Simulation summary

Within PBEsol (partly with r2SCAN force constants) + T-matrix and Boltzmann transport, carbon incorporated on the indium sublattice in bixbyite indium oxide (C2-symmetric In site, charge +1, C relaxed off the site, like an interstitial beside a vacancy, no free-carrier scattering, 1e20 defects/cm³, 300 K, relaxation-time approximation) (remark: the same calculation in r2SCAN missed its lab check on dopants that give free carriers; the defect's scattering is probably a little low; rough, as an atom is too loosely held to be harmonic) is found to have a phonon frequency at 50% cumulative lattice thermal conductivity of 1.1 THz and a phonon MFP Λ at κ_cum/κL = 50% of 170 nm.
Within r2SCAN molecular dynamics, one impact of a neutral 6.8 eV Xe atom on clean Pt(111) (incidence angle 30° from the surface normal, impact parameters 1.53 and 1.72 Å to two top-layer Pt atoms, slab at 0 K) (remark: not checked against measurements; one trajectory, not a mean) is found to have a number of unhealed bond breaks in the slab of 0.00.